Computed values

[harmonic transition-state theory on rev-vdW-DF2] loss of a C atom from CCHCHCC* to the Al/Rh-terminated RhAl(110) surface, leaving CHCHCC* + C* (remark: this method missed its lab check on barriers; the barrier may be too low, as DFT didn't follow the whole path): decadic logarithm of the forward rate coefficient in s⁻¹ at 200 °C = -7.7, decadic logarithm of the forward rate coefficient in s⁻¹ at 300 °C = -4.1, decadic logarithm of the forward rate coefficient in s⁻¹ at 400 °C = -1.5, 300 °C reverse rate constant per site at unit coverages, log10(k/s⁻¹) = 6.6
[harmonic transition-state theory on r2SCAN+rVV10//rev-vdW-DF2] MoF* → Mo* + F* on Mo(110) (remark: the same calculation in rev-vdW-DF2 missed its lab check on barriers): decadic logarithm of the forward rate coefficient in s⁻¹ at 200 °C = 6.1, decadic logarithm of the forward rate coefficient in s⁻¹ at 300 °C = 7.2, decadic logarithm of the forward rate coefficient in s⁻¹ at 400 °C = 8.0, 300 °C reverse rate constant per site at unit coverages, log10(k/s⁻¹) = 8.7